Within r2SCAN+rVV10 with HSE06 band edges, interstitial V in β-V2O5 [P21/m] is found to have a zero-phonon line for hole capture in charge state +4 of 2.02 eV, a reorganisation energy λ for hole capture by a centre of charge +4 of 0.69 eV, a mean phonon energy ħω for hole capture at q = +4 of 90 meV, a lower limit of the Huang-Rhys parameter for hole capture at q = +4 of 7.6, a classical NMP hole-capture barrier (initial charge state +4) of 0.65 eV and a luminescence band maximum for radiative capture of a hole by the defect with charge +4 of 1.34 eV.
Within r²SCAN, a (201) slab of potassium europium palladium oxide (KEuPdO<sub>3</sub>) [C2/m] (outermost layer O, subsurface Eu) is found to have a work function of 3.89 eV.
Within r2SCAN+rVV10, tetragonal calcium dichloride(110) surface (outermost layer Cl, subsurface Ca<sub>2</sub>Cl<sub>2</sub>) is found to have a vertical relaxation of surface chlorine (negative towards the centre of the slab) of 0.02 angstrom.
Within r²SCAN, a (01-12) slab of MgSnF<sub>6</sub> (magnesium hexafluorostannate) [R-3] (outermost layer half a layer of F, subsurface 2 F and MgSn) is found to have a filled surface-state position with respect to the VB maximum of 1.00 eV and an average surface stress (f<sub>xx</sub> + f<sub>yy</sub>)/2 (positive in tension) of 0.1 N/m.
A (110) slab of cesium cobalt bromide (Cs<sub>3</sub>CoBr<sub>5</sub>) [I4/mcm] (outermost layer half a layer of Cs<sub>2</sub>Br<sub>2</sub>, subsurface Cs, from the bulk band edges) was studied in r2SCAN+U+rVV10, where its E<sub>vac</sub> − E<sub>CBM</sub> equals 3.01 eV.
Within r²SCAN, a (100) slab of zirconium phosphide (Zr<sub>3</sub>P) [P4<sub>2</sub>/n] (outermost layer Zr, subsurface P) is found to have a surface energy σ of 1.97 J/m².
Within r2SCAN with HSE06 band edges, a native nitrogen interstitial in scandium gallium nitride (ScGa<sub>3</sub>N<sub>4</sub>) [Cm] is found to have an unpaired electron number in the q = +2 state of 1, an unpaired electron number in the q = +1 state of 0.00, an unpaired electron number in the q = 0 state of 1 and an unpaired electron number in the q = -1 state of 0.00.
Within r2SCAN+rVV10, a substitutionally disordered alloy of SnS<sub>0.375</sub>Se<sub>0.625</sub> [Pnma] is found to have an average first-neighbour Sn–S interatomic distance of 2.65 angstrom and an average first-neighbour Sn–Se interatomic distance of 2.76 angstrom.